First-principles data

PBE0-D3(BJ)//ωB97X-D3(BJ) predicts that the gas-phase dissociative ionization e⁻ + CrCp(OH) → CrCp + OH⁺ + 2 e⁻ (remark: not checked against measurements) has a thermodynamic threshold energy at 0 K of 17.33 eV.

r2SCAN meta-GGA predicts that a sulfur–sulfur defect pair (S_C–S_C) in cubic diamond (carbon) (lowest-energy configuration for each charge state) has a relaxation volume (charge state +1, electron reservoir at the VBM) of 15.8 Å3, a relaxation volume of the defect with charge +1, electron chemical potential at the CBM of 16.6 Å3, a min. slope of formation energy vs. (001) biaxial tensile strain across orientational variants of the defect, q = +1, E_F = VBM of -963 meV/%, a (dE_f/dε_∥)_max over orientations, (001) biaxial strain, tension positive, q = +1, E_F = E_VBM of -710 meV/%, a strain derivative of the defect formation energy for uniaxial stress along [110] (tensile strain positive), charge state +1, E_F at the VBM, minimum over defect orientations of -668 meV/% and a maximum strain derivative of the defect formation energy over orientations, uniaxial tension along [110], charge state +1, Fermi level at the VBM of -283 meV/%.

HSE06 on r2SCAN+rVV10 geometries gives Y-doped tetragonal (P42/nmc) HfO2 with Y on 6.25% of cation sites and compensating vacancies on 1.56% of O sites (on a (111) polar-phase template at +3% epitaxial strain, in its own energetically favored orientation, one Hf30Y2O63 quasirandom configuration) (remark: the same calculation in r2SCAN+rVV10 missed its lab check; the tetragonal cell is distorted, and is tetragonal only on average) an energy difference from the polar Pca2_1 film, E − E_film(Pca2_1) of -2.2 meV per formula unit.

RPBE//r2SCAN+rVV10 gives the reaction SiF4(g) → SiF3* + F* (dissociative adsorption; the two halves go to the two atoms of one dimer) at whichever two nearby dimer atoms give the lowest path (bare Ge and bare Ge) on unpassivated, adsorbate-free Ge(001) surface, 2×1 (2.56 nm² slab cell) (remark: not checked against measurements) an adsorption energy before reaction, E(adsorbed) − E(separated) of 0.09 eV and a reaction energy relative to the separated reactants of 0.02 eV.

GGA-PBEsol predicts that the band of the rock of CH3 bonded to Si (the 3rd highest in wavenumber of 3 such; one mode per cell) at the reacting site after the step O-H* + SiMe3(NMe2) → O-SiMe3* + HNMe2 on amorphous HfO2 slab bearing 6.7 OH per square nanometer of surface (lateral cell size 1.2 nm²) (remark: such values missed their lab check in r2SCAN+rVV10; one small patch, and a learned potential made the glass; the product may have lower forms) has a wave number (harmonic) of 631 cm-1.

HSE06 hybrid DFT gives Zn on Ga's site next to interstitial H in zinc-blende GaP in F-43m (in its lowest form at each charge) (remark: the pair may not be bound; not checked against measurements) a formation energy relative to the unstrained crystal at -1.5% hydrostatic volume strain, charge -2, Fermi energy at the valence band edge of 25 meV, a formation energy relative to the unstrained crystal at +1.5% hydrostatic volume strain, charge -2, Fermi energy at the valence band edge of -31 meV, an E_f(ε) − E_f(0) for charge state q = -2 with E_F at the VBM, biaxial strain ε = -2% in the (001) plane, most favorable orientation of -132 meV, an E_f(ε) − E_f(0) for charge state q = -2 with E_F at the VBM, biaxial strain ε = +2% in the (001) plane, most favorable orientation of -326 meV, a ΔE_form (-1% strain, uniaxial stress ∥ [110], q = -2, E_F at VBM, most stable orientation) of -121 meV and a ΔE_form (+1% strain, uniaxial stress ∥ [110], q = -2, E_F at VBM, most stable orientation) of -86 meV.

HSE06 on r2SCAN geometries gives an extra Mg atom in hydrogenated amorphous silicon carbonitride (SiCN:H) with 21% H (charge 0, mean over cells' lowest sites) (remark: not checked against measurements; the glass is a bond-switching model; the guest binds to a flaw of the glass in some cells; the glass settled further in some cells) an E_sol (ref. free Mg atom) of -2.61 eV.

r2SCAN with semicore states predicts that a Ga atom (bonded to 5 O at 1.89 to 1.96 Å) in Ga2O3 in the amorphous phase (sample 5, generated by quenching, no defect introduced) (remark: such values missed their lab check; a learned potential made the glass) has a ⁷¹Ga quadrupole coupling C_Q (eQV_zz/h) of 22.6 MHz.

harmonic transition-state theory on RPBE//rev-vdW-DF2 gives the reaction Mo(CH2CHCHCH2)2* → Mo(CH2CHCHCH2)(CH2CHCHCH)* + H* on Mo(110) a log10 of the forward rate coefficient in s⁻¹ at 200 °C of 8.0, a log10 of the forward rate coefficient in s⁻¹ at 300 °C of 8.9, a log10 of the forward rate coefficient in s⁻¹ at 400 °C of 9.6 and a log10 k_b (s⁻¹ per site, unit coverages) at 300 °C of 4.4.

PBE0-D3(BJ) on r2SCAN+rVV10 geometries gives the reaction Hf-N + H2 → Hf-H + H-N of one molecule with one Hf-N bond in amorphous Hf2Si2O5N2 (at one 2.46 Å bond picked as typical, with the attacked Hf bonded to 5 O and 3 N, and the leaving N to 1 Si and 3 Hf at angles of 94°, 94° and 127° to the bond) (remark: not checked against measurements; a learned potential made the glass; the search is unsure in glasses with a metal) an E(pre-reaction complex) − E(empty glass) − E(free molecule) of 0.92 eV.

r2SCAN on HSE06 geometries gives a fluorine–fluorine defect pair (F_O–F_O) in rutile (titania) (charge +1, spin 1/2, about C1 symmetry, nucleus: O with 3 Ti at 1.88 to 2.03 Å, 2.03 Å from the atom with the most spin) (remark: this charge is never the stable one; the sign means little, as η is near 1) a ¹⁷O nuclear quadrupole coupling e²Qq/h of 1.13 MHz.

HSE06 hybrid DFT predicts that interstitial O near the interface of HfO2 on Si(001) (0.7 Å into the Si from interface 1, the upper (001) face of Si against HfO2, bonded to 2 Hf + 1 Si at charge 0, bonded to 3 Hf at charge -2, Fermi level at the VBM of Si, against O2 molecules) (remark: one site in one model; includes a wider rearrangement of the stack; its rebonding leaves an atom further out short of a bond; not converged with the cell's size; its depth differs with its charge; not checked against measurements) has an E_form(q = -1) of -1.33 eV.

rev-vdW-DF2 gives monolayer HfS2 on a polar monolayer of CuInP2S6 (√3×√3 on 1×1 cells, rotated by 30°, the polar layer strained to fit, the polar layer's dipole towards HfS2, which lies on its side with the Cu) (remark: not checked against measurements; this method probably binds layers somewhat too strongly) an E_b of 18.94 meV Å⁻².

DD-PBE0 on HSE06 geometries predicts that a chromium dopant on a silicon site in 3C-silicon carbide in F-43m (3C polytype, charge 0, spin 1, about Td symmetry, nucleus: C with 4 Si at 1.89 Å, 3.62 Å from the atom with the most spin, mean of 12 alike) has an A_iso(¹³C) of 0.20 MHz, a b(¹³C) (where A∥ = a + 2b) of 0.47 MHz and an atomic spin population (Voronoi partitioning) of 0.000 electrons.

r2SCAN ΔSCF predicts that an O atom (neighbours Ga at 1.87 Å (which has 5 O), Ga at 1.89 Å (6 O), Ga at 1.99 Å (4 O); 3.58 Å from the defect) at interstitial H (charge -1; as H on metal; nearest metals Ga at 1.6 Å, Zn at 2.0 Å, Ga at 3.1 Å, Zn at 3.1 Å and Zn at 3.2 Å) in non-crystalline Ga-Zn oxide of metal composition Ga:Zn = 5:1 (remark: not checked against measurements; a learned potential made the glass; usually not the lowest form at this charge; includes a lasting rearrangement of the glass; without the cell's charged background, about 0.2 eV higher per unit of positive charge) has an O 1s binding energy relative to the average for oxygen in the defect-free film of -0.70 eV.

PBEsol ΔSCF on r2SCAN+rVV10 geometries gives a C atom (in C6H14N; bonded to H, N and 2 C; C-N 1.51 Å, C-C 1.53 Å) of the adsorbed product of the step SiH3(NiPr2) → SiH3* + NiPr2* on (110) surface of tungsten with a 2×1 superstructure of oxygen in threefold hollows at half-monolayer coverage (0.88 nm⁻² coverage) (remark: its lab check passed, but had no case like this; the product may have lower forms) a C 1s BE (vs. E_F, one-point calibration to experiment) of 285.03 eV.

r2SCAN with HSE06 band edges predicts that a rhodium dopant on a tellurium site in alpha-tellurium dioxide in P4_12_12 (remark: such peaks were too low in GaN) has an E_em (radiative h⁺ capture, initial charge -2) of 1.43 eV.

r2SCAN+rVV10 gives a C atom (in C4H10AlO; bonded to H, O and 2 C) of reacted AlMe2(OiPr) (split into C4H10AlO (on Ga and N) and CH3 (on Ga)) on clean (10-10)-oriented GaN surface (1.01 nm⁻² coverage) (remark: other products may be lower) a d(C–H) of 1.09 angstrom, a d(C–O) of 1.46 angstrom, a C-C bond length (min) of 1.51 angstrom, a longest C-C bond distance of 1.52 angstrom and a Δz above the uppermost heavy atom of the adsorbate-free surface of 2.9 angstrom.

r2SCAN meta-GGA predicts that an O atom (bonded to 4 Zn; 3.34 Å from the defect) at an O vacancy with one H 2.2 Å away (charge -1; as H on metal; the missing O was bonded to 2 In and 1 Zn; the metals nearest to the vacant site are Zn at 1.7 Å, In at 1.7 Å, In at 1.9 Å, Zn at 3.1 Å and Zn at 3.5 Å) in non-crystalline In-Zn oxide of metal composition In:Zn = 1:1 (remark: such values missed their lab check; a learned potential made the glass; it may ionize in a larger cell; metals trap two of the electrons, and in HSE06 such forms are almost never as stable as charge +1) has an oxygen-17 quadrupolar coupling C_Q of 1.60 MHz and a quadrupolar asymmetry parameter η_Q of 0.42.

LAK on r2SCAN geometries predicts that an O atom (bonded to 3 In; 2.89 Å from the defect) at an O vacancy holding one H (charge -1; as H on metal; the missing O was bonded to 1 In, 1 Ga and 1 Zn; nearest metals Ga at 1.5 Å, In at 1.8 Å, Zn at 2.1 Å, In at 3.6 Å and In at 3.6 Å) in a-In–Ga–Zn–O with cation ratio In:Ga:Zn = 2:1:1 (remark: such values missed their lab check; a learned potential made the glass; it may ionize in a larger cell; metals trap two of the electrons, and in HSE06 such forms are almost never as stable as charge +1) has an oxygen-17 quadrupolar coupling C_Q of 4.27 MHz.

G0W0@ωB97X-D3(BJ)//ωB97X-D3(BJ) gives gaseous SnH2F2 (name: difluorodihydridotin) (remark: not checked against measurements) an electron binding energy of occupied level 8, numbered downward from the highest with degenerate levels taken together of 35.5 eV.

HISS gives a vacancy of Ge next to interstitial H in zinc-blende SiGe in F-43m (an ordered alloy, net spin 0 μB at charge -1 and 1 μB at charge -2) (remark: the same atoms are lower as another defect; the spin is unsure; a lower electronic state was found; such values missed their lab check) a vertical photoionization energy for electron emission from charge state -2 of 0.46 eV, a vertical emission energy for radiative capture of a hole by the defect in charge state -2 of 0.89 eV and an E_opt (vertical), hole photoionization to the valence band from charge -1 of 1.34 eV.

PBE0-D3(BJ) on r2SCAN+rVV10 geometries gives one Xe atom in Si46N32C26H28 model of a-SiCN:H at 21 at% H (at one cell's bottleneck, in a ring of 11 Si, 4 C and 7 N atoms, centred 1.66 Å from the nearest atom of the undisturbed glass, closest contact Xe to H 2.37 Å) (remark: not checked against measurements; the glass is a bond-switching model; counted from a lower form of the glass) an E_a for permeation (highest transition state on the easiest route through the glass vs. the free gas) of 3.32 eV and a diffusion energy barrier ΔE_diff (top of the easiest pathway through the glass, with the lowest-energy site as zero) of 3.79 eV.

r2SCAN molecular dynamics predicts that the recoil ejection of Ga from the surface of bare (110)-oriented In0.5Ga0.5As surface (PKA: Ga with 3 Ga–As bonds to the surface, depth from topmost atom: 0.84 Å, E_PKA = 6.373 eV, direction: outward normal, cell: 1.46 nm², temperature: 0 K, one trajectory) has a potential energy change at 113.87 fs of 4.21 eV, a potential energy change at 139.46 fs of 4.77 eV, a potential energy change at 169.72 fs of 5.21 eV and a potential energy change at 198.54 fs of 5.40 eV.

r2SCAN+rVV10 on rescaled r2SCAN geometries predicts that I trapped at a vacancy of Ti in TiSi in Pnma (I next to 6 Si and 4 Ti, host Si displaced off the lattice sites) (remark: not checked against measurements; the lowest interstitial has a host atom off its site, which may take a high barrier to reach; in the undisturbed crystal it would dissolve less, bind to vacancies much more strongly and perhaps move faster; the small cell strains the interstitial, raising its energy) has an interstitial I–vacancy binding energy without zero-point correction (positive = attractive) of 5.49 eV and an energy released when the vacancy captures an interstitial I atom (positive if exothermic, with r²SCAN zero-point correction) of 5.49 eV.

r2SCAN+rVV10//rev-vdW-DF2 gives Ni(PF3)4* → Ni(PF3)3* + PF3* on the (111) face of NiSi, Ni/Si-terminated, with 1.9 PF3 nm⁻² preadsorbed (simulation cell of 1.54 nm² in the surface plane) (remark: the same calculation in rev-vdW-DF2 missed its lab check on clean surfaces' barriers) an activation energy (E_a) relative to the adsorbed reactant state of 1.01 eV and an energy of the activated complex relative to the reactant in the gas phase of 0.19 eV.

r2SCAN meta-GGA predicts that an O atom (bonded to 1 Ga and 3 Zn; 2.97 Å from the defect) at interstitial H (charge -1; as H on metal; nearest metals Zn at 1.6 Å, Zn at 1.7 Å, Zn at 2.4 Å, Zn at 2.4 Å and Zn at 3.0 Å) in non-crystalline Ga-Zn oxide of metal composition Ga:Zn = 1:5 (remark: not checked against measurements; a learned potential made the glass; usually not the lowest form at this charge; without the cell's charged background, about 0.2 eV higher per unit of positive charge; with the core hole its sign may differ) has an O 1s BE shift (initial state only) vs. mean O BE of the defect-free film of 0.33 eV and an initial-state O 1s core-level binding energy shift relative to the same atom in the defect-free structure of 0.27 eV.

LC-ωPBE-D3(BJ)/SMD//B3LYP-D4 predicts that the aqueous cleavage of the Si-O bond of Si(OSiH3)(OH)2-OH (a cluster model of SiO2) by H2PO4⁻ (3 further explicit waters, etchant at 1 mol/L, associative path) (remark: this method missed its lab check) has a relative Gibbs energy of the post-reaction complex (25 °C, separated reactants as zero) of -3.3 kJ mol⁻¹.

harmonic transition-state theory on r2SCAN+rVV10//rev-vdW-DF2 gives the reaction Ru(CO)4* → Ru(CO)3* + CO* on Ru/Si-terminated CsCl-type RuSi(110) precovered with 5.1 Cl per nm² (simulation cell of 0.97 nm² in the surface plane) (remark: the same calculation in rev-vdW-DF2 missed its lab check on clean surfaces' barriers; the barrier may be too high, as the path starts above the reactants' lowest state; the saddle has no imaginary mode on a rigid slab; the layer rearranges into a higher form than its reference, and a lower one may exist; may be too fast, as any rise to the separated fragments isn't counted) a log10 of the reactive sticking coefficient at 300 °C, neglecting site blocking by the layer of 0.0.

PBEsol ΔSCF on r2SCAN+rVV10 geometries gives a C atom (in CH3; bonded to 3 H, and to Al of the surface) of the adsorbed product of the step AlMe3 → AlMe2* + Me* on bare Al(111) slab (0.91 nm⁻² coverage) (remark: not checked against measurements; the product may have lower forms) a ΔBE(C 1s) vs. C bonded to 3 H and Al in AlMe3(g) (adsorbate-free surface work function added) of -2.22 eV.

G0W0@ωB97X-D3(BJ)//ωB97X-D3(BJ) predicts that gaseous CF2ClCF2Cl (name: 1,2-dichlorotetrafluoroethane) has an electron binding energy of occupied level 7, numbered downward from the highest with degenerate levels taken together of 16.0 eV, an electron binding energy of occupied level 8, numbered downward from the highest with degenerate levels taken together of 16.2 eV, an electron binding energy of occupied level 9, numbered downward from the highest with degenerate levels taken together of 16.4 eV, an electron binding energy of occupied level 10, numbered downward from the highest with degenerate levels taken together of 17.0 eV, an electron binding energy of occupied level 11, numbered downward from the highest with degenerate levels taken together of 17.6 eV and an electron binding energy of occupied level 12, numbered downward from the highest with degenerate levels taken together of 19.0 eV.

r2SCAN on HSE06 geometries gives F on O's site next to Sc on Hf's site in HfZrO4 in Pc (polar orthorhombic phase, Hf and Zr in alternate (001) planes, charge -1, spin 1/2, on the O site with 2 Hf and 1 Zr at a mean 2.11 Å, about C1 symmetry) a combined contribution of all fluorine atoms to the net spin magnetisation of 0.01 electrons, a combined contribution of all hafnium atoms to the net spin magnetisation of 0.13 electrons, a combined contribution of all oxygen atoms to the net spin magnetisation of 0.29 electrons, a combined contribution of all scandium atoms to the net spin magnetisation of 0.00 electrons and a combined contribution of all zirconium atoms to the net spin magnetisation of 0.57 electrons.